Task: estimate the Boltzmann equation in the hybrid HSE06, with Ca's mass set to 87.6 result for orthorhombic Mn₂Ca₃O₇ (Cmc2₁) (temperature: 300, grain: 50, mass of: Ca, mass: 87.6) (remark: without scattering by spins).
Answer: κ_ph,b (300 K, HSE06 BTE, modified mass for one atomic species) 3.96 W/(m K), HSE06 phonon thermal conductivity in the c direction at room temperature from the Boltzmann transport equation with the mass of one atomic species changed 4.37 W/(m K) and HSE06 mean phonon thermal conductivity κ_ph from the Boltzmann transport equation for 50 nm grains at room temperature with the mass of one atomic species altered 2.50 W/(m K)